Computed values

Ba2TeSe (R-3m) / r²SCAN+rVV10 / gap slope with pressure: -53.7 meV/GPa / calculated gap slope with log volume: 1.94 eV / calculated least direct gap slope with log volume: 2.03 eV / hydrostatic bulk modulus: 36.1 GPa
Ba8Sb4H2O (I4/mmm) / r²SCAN+rVV10 / gap slope with pressure: -46.3 meV/GPa / calculated gap slope with log volume: 1.70 eV / calculated least direct gap slope with log volume: 1.70 eV / hydrostatic bulk modulus: 36.6 GPa
HgZrF6 (Fm-3m) / DFT-r2SCAN / gap slope with pressure: 49.5 meV/GPa / calculated gap slope with log volume: -3.51 eV / calculated least direct gap slope with log volume: -3.42 eV / hydrostatic bulk modulus: 70.9 GPa
cesium tetrathiotungstate (Pnma) / r²SCAN+rVV10 / gap slope with pressure: -33.6 meV/GPa / calculated gap slope with log volume: 0.57 eV / calculated least direct gap slope with log volume: 0.57 eV / hydrostatic bulk modulus: 17.1 GPa